Computed values

r2SCAN meta-GGA run on monoclinic titanium platinum silicide Ti3PtSi4 (space group Pm, no. 6), -4.5% [001] uniaxial strain finished: electronic density of states near the Fermi level (within about 0.2 eV) = 0.574 states/eV per atom, energy difference ΔE with respect to the unstrained lattice = 9.268 meV atom⁻¹, uniaxial stress (tension positive) = -4.335 GPa
revTPSS run on HfSe2 (space group P-3m1), on the lattice of HfS2 finished: electronic density of states near the Fermi level (within about 0.2 eV) = 0.110 states/eV per atom
PBEsol+SOC run on orthorhombic NbMoTiVSi4 (space group Pmm2, no. 25), ε_biax = +2.4% in the (010) plane finished: electronic density of states near the Fermi level (within about 0.2 eV) = 0.608 states/eV per atom
r2SCAN meta-GGA run on hexagonal gallium nitride GaN (space group P-6m2, no. 187) finished: electronic density of states near the Fermi level (within about 0.2 eV) = 0.188 states/eV per atom, Fermi velocity averaged over the Fermi surface = 4.996 10⁵ m/s
DFT-LDA run on tetragonal scandium yttrium nitride Sc4YN5 (space group I4/mmm, no. 139), +1% strain along [001], no Poisson relaxation finished: electronic density of states near the Fermi level (within about 0.2 eV) = 0.030 states/eV per atom
DFT (PBEsol) run on tetragonal lanthanum platinum silicide LaPt2Si2 (space group I4/mmm, no. 139), in the LuPt2Si2 lattice finished: electronic density of states near the Fermi level (within about 0.2 eV) = 0.615 states/eV per atom
r2SCAN meta-GGA run on MnCo7 (space group Cmm2), +1% uniaxial strain along [100] finished: electronic density of states near the Fermi level (within about 0.2 eV) = 0.927 states/eV per atom, spin polarisation in the vicinity of the Fermi level = -70.88 %, largest local spin magnetic moment μ_spin = 3.383 Bohr magnetons
optB88-vdW run on hexagonal ordered W0.5Mo0.5PBr (space group P-6m2, no. 187), 1 GPa finished: electronic density of states near the Fermi level (within about 0.2 eV) = 0.973 states/eV per atom